Formula; System; Method; Remark; Result
V_Si near the Si3N4/Si(001) interface; 3.8 Å into the Si from interface 2, at a site bonded to 4 Si; hybrid DFT (HSE06); "one site in one model; one charge is only metastable; a nearby site is lower; a lower state of another sort isn't counted; includes a wider rearrangement of the stack; not converged with the cell's size; this method missed its lab check"; "Fermi energy relative to the Si VBM at which charge states +2 and +1 are equally stable -0.32 eV; distance of the (+2/+1) trap level below EC of Si 1.44 eV; (+2/+1) charge transition level above the VBM of amorphous Si3N4 1.09 eV; (+2/+1) charge transition level below the CBM of amorphous Si3N4 3.35 eV"
Si_2O≡Si dangling bond near the Si(001)/HfO2 interface; 0.5 Å deep in Si, interface 1, top HfO2/Si(001) interface; hybrid DFT (HSE06); "one site in one model; this method failed its lab check"; "Fermi energy relative to the Si VBM at which charge states +1 and 0 are equally stable 0.29 eV; distance of the (+1/0) trap level below EC of Si 0.83 eV; (+1/0) charge transition level above the VBM of amorphous HfO2 2.47 eV; (+1/0) charge transition level below the CBM of amorphous HfO2 3.08 eV; Fermi energy relative to the Si VBM at which charge states 0 and -1 are equally stable 1.03 eV; distance of the (0/-1) trap level below EC of Si 0.10 eV"
Si dangling bond (backed by three O) near the interface of SiO2 on Si(001) under 1.5% biaxial tension; 3.6 Å into the a-SiO2 from interface 2; DFT (r2SCAN); "one site in one model; one charge is only metastable; the same calculation in HSE06 missed its lab check"; Fermi energy relative to the Si VBM at which charge states +1 and 0 are equally stable -0.34 eV
interstitial H near the interface of Si4O5N2 on Si(001); 0.9 Å into the Si from interface 2, bonded to 1 N at charge +1, bonded to 1 Si at charge -1; hybrid DFT (HSE06); "one site in one model; one charge is only metastable; this method missed its lab check"; "Fermi energy relative to the Si VBM at which charge states +1 and 0 are equally stable 1.34 eV; distance of the (+1/0) trap level below EC of Si -0.21 eV; (+1/0) charge transition level above the VBM of amorphous Si4O5N2 3.55 eV; (+1/0) charge transition level below the CBM of amorphous Si4O5N2 2.45 eV"
interstitial O near the interface of HfO2/SiO2 on Si(001); 1.1 Å into the amorphous SiO2 from interface 1, the upper (001) face of Si against SiO2, bonded to 2 Si at charge 0, bonded to 2 Si at charge -2; TASK; "one site in one model; one charge is only metastable; the defect moves or rebonds away from this site; not converged with the cell's size; its depth differs with its charge; the same calculation in HSE06 missed its lab check"; "Fermi energy relative to the Si VBM at which charge states 0 and -1 are equally stable 5.42 eV; Fermi energy relative to the Si VBM at which charge states -1 and -2 are equally stable -3.68 eV"
Si_2O≡Si dangling bond near the Si(001)/Al2O3 interface; 0.6 Å deep in Si, interface 1, top Al2O3/Si(001) interface; HISS; "one site in one model; the same calculation in HSE06 failed its lab check"; "Fermi energy relative to the Si VBM at which charge states +1 and 0 are equally stable 0.67 eV; Fermi energy relative to the Si VBM at which charge states 0 and -1 are equally stable 1.29 eV"